Calculated properties

Compound	Symmetry	Case	Theory	Longest distance from Th to its first shell of neighbours [Å]	Strain normal to the (001) plane [%]
Th-Tl compound Th₃Tl₅	Cmcm	(001) in-plane biaxial strain of -0.5%	r²SCAN	3.583	0.430